Formula, Space group, Theory, Result
δ-Pd₂Al₃, -, r2SCAN, lightness in the CIE L*a*b* color space 77; a* -2; b* value 14; CIELAB chroma 14
orthorhombic Ca₄AuInN₂, Amm2, r2SCAN, real relative permittivity (n² − k²) at 633 nm 3.3; dielectric loss factor ε″ at 633 nm wavelength 8.9